crystal  space group  functional  result
Sc3Cu4Si2  P-62m  PBEsol  elastic constant C33 184.7 GPa; elastic constant C44 91.21 GPa; Poisson's ratio (Hill average) 0.265; longitudinal speed of sound in a polycrystal 6.233 km/s; transverse speed of sound in a polycrystal 3.525 km/s; elastic Debye temperature 472.6 K
KLu2FeO6  R-3  PBEsol  elastic constant C33 152.3 GPa; elastic constant C44 35.74 GPa; largest spin moment on one atom 2.175 μB; Poisson's ratio (Hill average) 0.265; longitudinal speed of sound in a polycrystal 4.649 km/s; transverse speed of sound in a polycrystal 2.629 km/s
Ca2CuN2  I4/mmm  PBEsol  elastic constant C33 232.4 GPa; elastic constant C44 36.08 GPa; Drude plasma energy (mean over directions) 2.782 eV; Drude plasma energy (in the basal plane) 2.852 eV; Drude plasma energy (along c) 2.636 eV; resistivity times mean free path, ρλ (mean over directions) 17.55 10⁻¹⁶ Ω m²
Y3Au2In  P4/mmm  WC  elastic constant C33 107.5 GPa; elastic constant C44 45.71 GPa; Poisson's ratio (Hill average) 0.331; longitudinal speed of sound in a polycrystal 3.767 km/s; transverse speed of sound in a polycrystal 1.894 km/s; elastic Debye temperature 221.8 K
Ga5Al2PAs6  R3m  PBEsol  elastic constant C33 146.5 GPa; elastic constant C44 37.97 GPa; Poisson's ratio (Hill average) 0.250; Vickers hardness (empirical estimate) 6.518 GPa; longitudinal speed of sound in a polycrystal 5.258 km/s; transverse speed of sound in a polycrystal 3.034 km/s
VTi3C4  I4/mmm  PBEsol  elastic constant C33 594.8 GPa; elastic constant C44 185.7 GPa; Poisson's ratio (Hill average) 0.210; longitudinal speed of sound in a polycrystal 10.26 km/s; transverse speed of sound in a polycrystal 6.220 km/s; elastic Debye temperature 964.0 K
LiY2AuO2Te2  P-4m2  PBEsol  elastic constant C33 99.80 GPa; elastic constant C44 28.30 GPa; Poisson's ratio (Hill average) 0.293; longitudinal speed of sound in a polycrystal 4.107 km/s; transverse speed of sound in a polycrystal 2.220 km/s; elastic Debye temperature 275.7 K
Ti2CP  P63/mmc  PBEsol  elastic constant C33 364.7 GPa; elastic constant C44 186.4 GPa; Poisson's ratio (Hill average) 0.276; longitudinal speed of sound in a polycrystal 8.468 km/s; transverse speed of sound in a polycrystal 4.708 km/s; elastic Debye temperature 677.5 K